With r2SCAN+rVV10, we obtain for a supported In_2 cluster on NH2- and NH-covered β-Si3N4(10-10) (4.5 and 4.5 per nm², respectively) (unreacted with the surface) (remark: this method missed its lab check; may include a change of the surface itself) a total energy difference, heaped or upright configuration minus flat-lying configuration of 0.29 eV.